Calculated properties

a-InGaZnO4 at a low density of 5.53 g/cm³, Zn atom (bonded to 4 O at 1.84 to 2.19 Å), quenched structure 8, no defects
functional: LAK on r²SCAN geometries
remark: such values missed their lab check; a learned potential made the glass
quadrupole coupling C_Q of ⁶⁷Zn: -39.6 MHz